Simulation summary

Formula; System; Theory; Remark; Core-level O 1s binding-energy shift (relative to its element's mean in the defect-free film) [eV]
amorphous InGaZnO4 (cooled at 3 K/ps); "O atom (of a hydroxyl; neighbours Ga at 1.87 Å (which has 4 O), Zn at 2.01 Å (4 O); H at 0.969 Å; 0.97 Å from the defect) at interstitial H (charge -1; as a hydroxyl; nearest metals Ga at 2.4 Å, Zn at 2.5 Å, Zn at 2.9 Å, Zn at 2.9 Å and Ga at 3.1 Å)"; r2SCAN ΔSCF; "a learned potential made the glass; metals trap two of the electrons, and in HSE06 such forms are almost never as stable as charge +1; without the cell's charged background, about 0.2 eV higher per unit of positive charge"; 1.79